Computed values

formula; case; functional; remark; ground-state defect charge q for εF at the valence-band maximum of In2O3 (bixbyite) [e]
oxygen vacancy complexed with nitrogen in the vicinity of the interface of amorphous Al2O3 with bixbyite-type In2O3(001); z = 1.2 Å into amorphous Al2O3, with z = 0 at interface 1; HISS; "one site in one model; shallow levels aren't counted; the passivant doesn't stay bonded at the defect; includes a wider rearrangement of the stack; a more oxidized form may be more stable"; 5